Calculated properties

r2SCAN run on orthorhombic titanium rhodium arsenide TiRhAs (Pnma) finished: calculated density = 8.36 g/cm^3, formation energy ΔEcp relative to the most competing phases = 53 meV atom⁻¹, atomization energy per atom = 5.29 eV/atom, Fermi-level density of states = 0.14 per eV per atom
r2SCAN run on orthorhombic titanium niobium carbide Ti₃NbC₄ (Cmmm) finished: atomic volume = 10.4 Å³/atom